Simulation summary

crystal & space group & case & functional & charge gap of the paramagnetic DMFT solution [eV] & DMFT long-time local moment along one axis in the paramagnetic state, maximum over sites [Bohr magnetons] & max. local √⟨m_z²⟩ (DMFT) [Bohr magnetons] \\
\hline
Y$_2$Mn$_2$GaSi & P4mm & double counting: fixed, kelvin: 600 & PBEsol+DMFT at 600 K with a fixed double counting, paramagnetic & 0.0 & 3.3 & 3.50 \\